DFT results

Compound  Case  Functional  ¹⁴N HFC principal value Aii (lowest in magnitude) [MHz]  Principal component of A(¹⁴N) with the second-largest magnitude [MHz]  ¹⁴N hyperfine A-tensor eigenvalue with the largest absolute value [MHz]  Core-polarization contribution to the ¹⁴N isotropic hyperfine coupling constant [MHz]
MgO  N_O-V_Mg pair, charge -2, spin 1/2, about C4v symmetry, nucleus: N with 5 Mg at 2.09 to 2.10 Å, part of the defect and with the most spin  HSE06  -16.1  -16.1  96.1  -36.5